First-principles data

Calculations on monoclinic ZrHfI4Cl2 (C2, no. 5) (+1% (001) biaxial strain) with rev-vdW-DF2 (remark: doubtful) yield an electronic DOS in a window of about ±0.2 eV centered on the Fermi energy of 0.515 states/eV per atom.
With r2SCAN, we obtain for monoclinic niobium diphosphide (C2/m, no. 12) (biaxially strained by +3% in the (001) plane, cell otherwise fixed) a computed E_gap of 0.00 eV.
Calculations on tetragonal In8N7Sb (P-4m2, no. 115) with GFN1-xTB (tight binding) yield a K_0 of 70 GPa.
With PBEsol, we obtain for hexagonal Al3AuIn3Ge2 (P-62m, no. 189) (-2.4% (10-10) biaxial strain) (remark: doubtful) an E_strain of 4.648 meV/atom.
Calculations on tetragonal GaIn2BSb4 (I-42m, no. 121) with r2SCAN yield a mass per unit volume of 5.756 g/cm³, a mean distance to the closest neighbouring atom of 2.500 Å, a unit-cell parameter a of 6.095 Å, a unit-cell parameter c of 12.38 Å and a first-shell ⟨d⟩ at the Sb site of 2.334 Å.
Calculations on hexagonal Ga3RuSc3Ge2 (P-62m, no. 189) with WC yield an electronic DOS in a window of about ±0.2 eV centered on the Fermi energy of 0.301 states/eV per atom.
Calculations on tetragonal Al5Co4Mo (P4/mmm, no. 123) (+1.2% (001) biaxial strain) with PBEsol yield an atomic volume of 12.1 Å³/atom.
Calculations on orthorhombic VWTa2S8 (Imm2, no. 44) (pressure: 0.5 GPa) with r2SCAN+D3(BJ) yield a longest W bond length in the first coordination shell of 2.411 Å and a relative volume variation of -1.064 %.
With r2SCAN, we obtain for rhombohedral CrTa2HfC3 (R3m, no. 160) (lattice parameters set to HfTa2NbC3 values) a computed E_gap of 0.00 eV.
With LDA, we obtain for Zr3NbCN3 (P4/mmm) (remark: doubtful: it includes the strain energy of another functional's geometry) an E_f of -1.72 eV atom⁻¹.
Calculations on trigonal VHfS3Te (P3m1, no. 156) (-3% (0001) biaxial strain) with r2SCAN-L yield an electronic DOS in a window of about ±0.2 eV centered on the Fermi energy of 0.488 states/eV per atom, a spin polarisation near the Fermi level of 71.96 % and a largest local spin magnetic moment μ_spin of 1.360 μ_B.
With PBEsol, we obtain for tetragonal Pt2Y2O5 (P4_2/m, no. 84) (remark: doubtful) an orientationally averaged effective hole mass (harmonic average) of 6.601 m_e.
With HSEsol, we obtain for orthorhombic carbon ditelluride (Pbcn, no. 60) a computed min. direct gap of 1.554 eV and an orientationally averaged effective hole mass (harmonic average) of 0.469 m_e.
Calculations on orthorhombic BiSbOS2 (Cmc2_1, no. 36) with PBEsol yield an atomic volume of 21.0 Å³/atom.
With LDA (VWN), we obtain for hexagonal GaIr3Ge2 (P6/mmm, no. 191) an electronic DOS in a window of about ±0.2 eV centered on the Fermi energy of 0.464 states/eV per atom.
Calculations on hexagonal Nb3ZrSi2Sn2 (P-6m2, no. 187) with PBEsol (remark: without LO-TO splitting) yield a highest optical phonon frequency at Γ of 423 cm^-1.